DFT results

With RPBE//rev-vdW-DF2, we obtain for Me-amd-covered Cu(111) (1.41 nm² cell, Me-amd: N,N'-dimethylacetamidinate) (remark: not checked against measurements) a coverage-dependent average formation energy per adsorbate, θ = 0.7 nm⁻², relative to CH4, NH3 and H2 in the gas phase of 5.73 eV, a coverage-dependent average formation energy per adsorbate, θ = 1.4 nm⁻², relative to CH4, NH3 and H2 in the gas phase of 5.88 eV, a coverage-dependent average formation energy per adsorbate, θ = 2.1 nm⁻², relative to CH4, NH3 and H2 in the gas phase of 5.90 eV, a coverage-dependent average formation energy per adsorbate, θ = 2.8 nm⁻², relative to CH4, NH3 and H2 in the gas phase of 6.01 eV, a coverage-dependent average formation energy per adsorbate, θ = 3.5 nm⁻², relative to CH4, NH3 and H2 in the gas phase of 6.37 eV and a coverage-dependent average formation energy per adsorbate, θ = 4.3 nm⁻², relative to CH4, NH3 and H2 in the gas phase of 7.18 eV. With optB88-vdW//rev-vdW-DF2, we obtain for an adlayer of iPr-amd on Al/Co-terminated CoAl(110) (1.6 nm² cell, iPr-amd: N,N'-diisopropylacetamidinate) (remark: not checked against measurements; a forced packing, past saturation) a coverage-dependent average formation energy per adsorbate, θ = 2.5 nm⁻², relative to CH4, NH3 and H2 in the gas phase of 6.23 eV. With optB88-vdW//rev-vdW-DF2, we obtain for surface-bound SiH on the (111) facet of molybdenum (simulation cell of 1.2 nm² in the surface plane) an average formation energy per adsorbed species at 0.8 per square nanometre, relative to SiH4 and H2 in the gas phase of -1.82 eV, an average formation energy per adsorbed species at 5.8 per square nanometre, relative to SiH4 and H2 in the gas phase of -2.11 eV, an average formation energy per adsorbed species at 9.2 per square nanometre, relative to SiH4 and H2 in the gas phase of -1.67 eV, an average formation energy per adsorbed species at 10.0 per square nanometre, relative to SiH4 and H2 in the gas phase of -1.61 eV, an average formation energy per adsorbed species at 10.8 per square nanometre, relative to SiH4 and H2 in the gas phase of -1.50 eV and an average formation energy per adsorbed species at 11.6 per square nanometre, relative to SiH4 and H2 in the gas phase of -1.38 eV. Calculations on an adlayer of IrCp on Ir(111) (1.61 nm² cell) with optB88-vdW//rev-vdW-DF2 (remark: not checked against measurements; a forced packing, past saturation) yield an average formation energy per adsorbate at a coverage of 5.6 nm⁻², relative to bulk Ir and gas-phase CH4 and H2 of 6.13 eV. With rev-vdW-DF2, we obtain for the (110) facet of CsCl-type RuSi, Ru/Si-terminated, with adsorbed SiH3 (simulation cell of 0.97 nm² in the surface plane) (remark: not checked against measurements) an average formation energy per adsorbed species at 1.0 per square nanometre, relative to SiH4 and H2 in the gas phase of -1.34 eV, an average formation energy per adsorbed species at 2.1 per square nanometre, relative to SiH4 and H2 in the gas phase of -1.33 eV, an average formation energy per adsorbed species at 3.1 per square nanometre, relative to SiH4 and H2 in the gas phase of -1.32 eV, an average formation energy per adsorbed species at 4.1 per square nanometre, relative to SiH4 and H2 in the gas phase of -1.33 eV, an average formation energy per adsorbed species at 5.1 per square nanometre, relative to SiH4 and H2 in the gas phase of -1.17 eV and an average formation energy per adsorbed species at 6.2 per square nanometre, relative to SiH4 and H2 in the gas phase of -1.07 eV. Calculations on an adlayer of NH2 on Si-terminated PtSi(011) (axes b < a < c) (1.58 nm² cell) with RPBE//rev-vdW-DF2 (remark: not checked against measurements; lies above a mixture of thinner and denser layers in rev-vdW-DF2) yield an average formation energy per adsorbed species at 5.7 per square nanometre, relative to NH3 and H2 in the gas phase of -0.67 eV and an average formation energy per adsorbed species at 6.3 per square nanometre, relative to NH3 and H2 in the gas phase of -0.54 eV. Calculations on the (CH3)3CN adlayer on the Si-terminated NbSi2(10-12) surface (simulation cell of 2.05 nm² in the surface plane) with r2SCAN+rVV10//rev-vdW-DF2 (remark: not checked against measurements; lies above a mixture of thinner and denser layers in rev-vdW-DF2) yield a coverage-dependent average formation energy per adsorbate, θ = 3.4 nm⁻², relative to CH4, NH3 and H2 in the gas phase of 2.36 eV. With RPBE//rev-vdW-DF2, we obtain for an adlayer of CH3CH(CH2)CH3 on Al-terminated Al3Ti(110) (1.4 nm² cell) (remark: not checked against measurements) an average formation energy per adsorbed species at 0.7 per square nanometre, relative to CH4 and H2 in the gas phase of 3.39 eV, an average formation energy per adsorbed species at 2.9 per square nanometre, relative to CH4 and H2 in the gas phase of 3.36 eV, an average formation energy per adsorbed species at 3.6 per square nanometre, relative to CH4 and H2 in the gas phase of 3.45 eV, an average formation energy per adsorbed species at 4.3 per square nanometre, relative to CH4 and H2 in the gas phase of 3.55 eV, an average formation energy per adsorbed species at 5.0 per square nanometre, relative to CH4 and H2 in the gas phase of 4.00 eV and an average formation energy per adsorbed species at 5.7 per square nanometre, relative to CH4 and H2 in the gas phase of 4.46 eV. Calculations on an adlayer of Cp on Si-terminated Mo3Si(110) (2.03 nm² cell) with rev-vdW-DF2 (remark: not checked against measurements) yield an average formation energy per adsorbed species at 3.9 per square nanometre, relative to CH4 and H2 in the gas phase of 5.52 eV, an average formation energy per adsorbed species at 4.4 per square nanometre, relative to CH4 and H2 in the gas phase of 5.65 eV, an average formation energy per adsorbed species at 4.9 per square nanometre, relative to CH4 and H2 in the gas phase of 5.84 eV and an average formation energy per adsorbed species at 5.9 per square nanometre, relative to CH4 and H2 in the gas phase of 6.10 eV. With optB88-vdW//rev-vdW-DF2, we obtain for an adlayer of CH3O on Si-terminated NiSi2(111) (1.15 nm² cell) (remark: not checked against measurements; the surface itself rearranges; at best metastable in rev-vdW-DF2; may be far too high, as forms that rebuild the surface were set aside) a coverage-dependent average formation energy per adsorbate, θ = 12.2 nm⁻², relative to CH4, H2O and H2 in the gas phase of 0.62 eV. Calculations on surface-bound C2H5 on the (0001) facet of ruthenium (simulation cell of 1.02 nm² in the surface plane) with rev-vdW-DF2 yield an average formation energy per adsorbed species at 1.0 per square nanometre, relative to CH4 and H2 in the gas phase of 0.74 eV, an average formation energy per adsorbed species at 2.9 per square nanometre, relative to CH4 and H2 in the gas phase of 0.78 eV, an average formation energy per adsorbed species at 3.9 per square nanometre, relative to CH4 and H2 in the gas phase of 0.81 eV, an average formation energy per adsorbed species at 4.9 per square nanometre, relative to CH4 and H2 in the gas phase of 0.89 eV, an average formation energy per adsorbed species at 5.9 per square nanometre, relative to CH4 and H2 in the gas phase of 0.93 eV and an average formation energy per adsorbed species at 6.9 per square nanometre, relative to CH4 and H2 in the gas phase of 1.04 eV. With RPBE//rev-vdW-DF2, we obtain for a layer of adsorbed NH2 on Mo/Si-terminated tetragonal MoSi2(110) (simulation cell of 1.25 nm² in the surface plane) (remark: not checked against measurements; the surface itself rearranges) an average formation energy per adsorbed species at 11.2 per square nanometre, relative to NH3 and H2 in the gas phase of 0.22 eV, an average formation energy per adsorbed species at 12.8 per square nanometre, relative to NH3 and H2 in the gas phase of 0.34 eV and an average formation energy per adsorbed species at 14.4 per square nanometre, relative to NH3 and H2 in the gas phase of 0.59 eV. With rev-vdW-DF2, we obtain for Al3Ta(110)-Al surface carrying an atomic Ta adlayer (simulation cell of 1.4 nm² in the surface plane) (remark: not checked against measurements; the surface itself rearranges) an integral formation energy per adsorbate at 17.9 nm⁻², Ta(s) reference of 0.65 eV. With rev-vdW-DF2, we obtain for CoSi2(111)-Si surface carrying an atomic F adlayer (simulation cell of 1.12 nm² in the surface plane) (remark: not checked against measurements; lies above a mixture of thinner and denser layers in rev-vdW-DF2) a mean formation energy per adsorbate at 3.6 per nm², against F2(g) of -3.87 eV and a mean formation energy per adsorbate at 5.4 per nm², against F2(g) of -3.90 eV. With rev-vdW-DF2, we obtain for NH2 adlayer on the N/Ti-terminated TiN(100) surface (simulation cell of 1.07 nm² in the surface plane) (remark: not checked against measurements; the surface itself rearranges; at best metastable in rev-vdW-DF2; a forced packing, past saturation) an average formation energy per adsorbed species at 13.0 per square nanometre, relative to NH3 and H2 in the gas phase of 0.15 eV. With r2SCAN+rVV10//rev-vdW-DF2, we obtain for an adlayer of dmap on Al-terminated θ-CuAl2(001) (1.83 nm² cell, dmap: 1-dimethylamino-2-propoxide) (remark: not checked against measurements; the surface itself rearranges; at best metastable in rev-vdW-DF2; may be far too high, as forms that rebuild the surface were set aside) an adsorbate formation energy, averaged over the adlayer at 5.5/nm², with respect to CH4(g), H2O(g), NH3(g) and H2(g) of 4.75 eV. With r2SCAN+rVV10//rev-vdW-DF2, we obtain for an adlayer of N(CH3)2 on Mo/N-terminated β-Mo2N(001) (1.08 nm² cell) (remark: not checked against measurements; at best metastable in rev-vdW-DF2; a forced packing, past saturation) a coverage-dependent average formation energy per adsorbate, θ = 7.4 nm⁻², relative to CH4, NH3 and H2 in the gas phase of 2.39 eV. Calculations on the SiH3 adlayer on the Si-terminated TiSi(210) surface (b < c < a) (simulation cell of 0.97 nm² in the surface plane) with optB88-vdW//rev-vdW-DF2 (remark: not checked against measurements) yield an average formation energy per adsorbed species at 1.0 per square nanometre, relative to SiH4 and H2 in the gas phase of -0.84 eV, an average formation energy per adsorbed species at 2.1 per square nanometre, relative to SiH4 and H2 in the gas phase of -0.88 eV, an average formation energy per adsorbed species at 3.1 per square nanometre, relative to SiH4 and H2 in the gas phase of -0.87 eV, an average formation energy per adsorbed species at 4.1 per square nanometre, relative to SiH4 and H2 in the gas phase of -0.86 eV, an average formation energy per adsorbed species at 5.1 per square nanometre, relative to SiH4 and H2 in the gas phase of -0.78 eV and an average formation energy per adsorbed species at 6.2 per square nanometre, relative to SiH4 and H2 in the gas phase of -0.66 eV. Calculations on atomic P adlayer on Pt(111) (simulation cell of 1.29 nm² in the surface plane) with optB88-vdW//rev-vdW-DF2 yield an average formation energy per adsorbed species at 0.8 per square nanometre, relative to PH3 and H2 in the gas phase of -2.27 eV, an average formation energy per adsorbed species at 2.3 per square nanometre, relative to PH3 and H2 in the gas phase of -2.15 eV, an average formation energy per adsorbed species at 4.7 per square nanometre, relative to PH3 and H2 in the gas phase of -2.03 eV, an average formation energy per adsorbed species at 5.4 per square nanometre, relative to PH3 and H2 in the gas phase of -1.91 eV, an average formation energy per adsorbed species at 6.2 per square nanometre, relative to PH3 and H2 in the gas phase of -1.78 eV and an average formation energy per adsorbed species at 7.0 per square nanometre, relative to PH3 and H2 in the gas phase of -1.65 eV. With rev-vdW-DF2, we obtain for an adlayer of atomic F on Ni/Si-terminated NiSi(111) (1.16 nm² cell) (remark: not checked against measurements) a mean formation energy per adsorbate at 0.9 per nm², against F2(g) of -4.47 eV, a mean formation energy per adsorbate at 2.6 per nm², against F2(g) of -4.47 eV, a mean formation energy per adsorbate at 5.2 per nm², against F2(g) of -4.26 eV, a mean formation energy per adsorbate at 7.8 per nm², against F2(g) of -4.08 eV and a mean formation energy per adsorbate at 10.4 per nm², against F2(g) of -3.90 eV. With RPBE//rev-vdW-DF2, we obtain for Si adlayer on the mixed Co/Si-terminated CoSi(100) surface (simulation cell of 1.17 nm² in the surface plane) (remark: not checked against measurements) an average formation energy per adsorbed species at 0.9 per square nanometre, relative to SiH4 and H2 in the gas phase of -0.05 eV, an average formation energy per adsorbed species at 2.6 per square nanometre, relative to SiH4 and H2 in the gas phase of -0.19 eV, an average formation energy per adsorbed species at 12.8 per square nanometre, relative to SiH4 and H2 in the gas phase of -0.14 eV, an average formation energy per adsorbed species at 13.7 per square nanometre, relative to SiH4 and H2 in the gas phase of -0.12 eV and an average formation energy per adsorbed species at 15.4 per square nanometre, relative to SiH4 and H2 in the gas phase of -0.06 eV. With RPBE//rev-vdW-DF2, we obtain for the N(CH3)2 adlayer on the Si-terminated TaSi2(10-12) surface (simulation cell of 1.53 nm² in the surface plane) (remark: not checked against measurements; the surface itself rearranges; a forced packing, past saturation) a coverage-dependent average formation energy per adsorbate, θ = 6.5 nm⁻², relative to CH4, NH3 and H2 in the gas phase of 3.37 eV. With r2SCAN+rVV10//rev-vdW-DF2, we obtain for an adlayer of atomic F on Si/Ti-terminated Ti5Si3(0001) (1.44 nm² cell) (remark: not checked against measurements; the surface itself rearranges; run without spin, with rev-vdW-DF2's change with spin added) a mean formation energy per adsorbate at 14.6 per nm², against F2(g) of -4.19 eV. Calculations on an adlayer of CH3C on Rh(211) (1.07 nm² cell) with rev-vdW-DF2 yield an average formation energy per adsorbed species at 9.4 per square nanometre, relative to CH4 and H2 in the gas phase of 1.45 eV and an average formation energy per adsorbed species at 11.2 per square nanometre, relative to CH4 and H2 in the gas phase of 1.79 eV.